Computed values

We ran r²SCAN on ScTlCu₂O₄ (scandium thallium copper oxide) (P3̄m1) (superlattice, 1/1 stacking) and found that its formation energy per atom is -1.6 eV per atom.
We ran DFT-LDA on FeCo2Ir2ZnGa2 (P4mm) (1 + 1 superlattice) and found that its formation energy per atom is -0.3 eV per atom.
We ran revTPSS on SrPtSi2Ge (I4mm) (remark: doubtful: it includes the strain energy of another functional's geometry) and found that its formation energy per atom is -0.7 eV per atom.
We ran RPA@r²SCAN on VMoNi₄ intermetallic (Pmmm) (superlattice, 1/1 stacking) and found that its formation energy per atom is -0.1 eV per atom.
When LaYCd₆ intermetallic (P4/mmm) (superlattice, 3/3 stacking) is calculated with r²SCAN (remark: doubtful: it includes the strain energy of another functional's geometry), the formation energy per atom is -0.3 eV per atom.
We ran r²SCAN on HgAsP (Pmma) (superlattice, 1/1 stacking) (remark: doubtful: it includes the strain energy of another functional's geometry) and found that its formation energy per atom is 0.1 eV per atom.
We ran r²SCAN on CdRu2P (Cmcm) and found that its formation energy per atom is -0.3 eV per atom.
When HfTiGe (hafnium titanium germanide) (P4/nbm) (superlattice, 2/2 stacking) is calculated with r²SCAN-L (remark: doubtful: it includes the strain energy of another functional's geometry), the formation energy per atom is -0.6 eV per atom.
When BiSbTe₂Se₂ (C2/m) (superlattice, 2/2 stacking) is calculated with GGA-PBEsol, the formation energy per atom is -0.2 eV per atom.
When Cu₆TiIn intermetallic (Pmm2) (superlattice, 1/1 stacking) is calculated with r²SCAN, the formation energy per atom is 0.0 eV per atom.
When Nb₃S (niobium sulfide) (Pm3̄n) is calculated with r²SCAN+SOC, the formation energy per atom is -0.2 eV per atom.
When Pb₃SnSeSTe₂ (Pm) (superlattice, 2/2 stacking) is calculated with r²SCAN, the formation energy per atom is -0.5 eV per atom.
When a sheet of Te₂Se is calculated with rVV10, the formation energy per atom is 0.2 eV per atom.
We ran r²SCAN on ordered Ba₀.₅Sr₀.₅Pb₂ (P2₁/m) (superlattice, 2/2 stacking) and found that its formation energy per atom is -0.6 eV per atom.
We ran PET-OMat-S (machine-learned potential) on YInN (yttrium indium nitride) (P3m1) (superlattice, 4/4 stacking) and found that its formation energy per atom is -0.5 eV per atom.
When CaZnP (calcium zinc phosphide) (C2/m) is calculated with optB88-vdW (remark: doubtful: it includes the strain energy of another functional's geometry), the formation energy per atom is -0.9 eV per atom.
We ran LAK on SrRhO (strontium rhodium oxide) (P4₂/mmc) (remark: doubtful: it includes the strain energy of another functional's geometry) and found that its formation energy per atom is -1.5 eV per atom.
Experiment gives PtAl (P213) a formation enthalpy of -47.95 kcal/mol (298 K). When B2 PtAl is calculated with RPA@r²SCAN, the formation energy per atom is -1.0 eV per atom.
When Hf₄Ni intermetallic (I4/mmm) is calculated with GGA-PBEsol, the formation energy per atom is -0.2 eV per atom.
We ran MACE-MPA-0 (machine-learned potential) on ReB (rhenium boride) (I4₁/amd) and found that its formation energy per atom is -0.1 eV per atom.
We ran r²SCAN on HfZrInN (hafnium zirconium indium nitride) (P2/m) (superlattice, 1/1 stacking) and found that its formation energy per atom is -1.2 eV per atom.
We ran MS0 on ScHf2As (Cmcm) (remark: doubtful: it includes the strain energy of another functional's geometry) and found that its formation energy per atom is -0.7 eV per atom.
When WRh₂Ni intermetallic (I4/mmm) is calculated with AM05 (remark: doubtful: it includes the strain energy of another functional's geometry), the formation energy per atom is -0.2 eV per atom.
We ran r²SCAN on Sc3CuPt (P2/c) (2 + 2 superlattice) and found that its formation energy per atom is -0.6 eV per atom.